Simulation summary

CsHg (No. 2) / r²SCAN+rVV10+SOC / formation energy per atom: -0.27 eV per atom
TiMnCoGa (No. 216), biaxially strained by -2.4% in the (001) plane, cell otherwise fixed / DFT-PBEsol / mean distance to the closest neighbouring atom: 2.463 Å / min. Mn–1NN distance: 2.463 Å / maximum first-shell Mn–neighbour separation r_max: 2.463 Å
Co4NiAl5 (No. 123) / EAM (force field) / average volume per atom: 13.1 Å3/atom
SrMg2InGe (No. 107) / optB88-vdW / calculated energy gap: 0.00 eV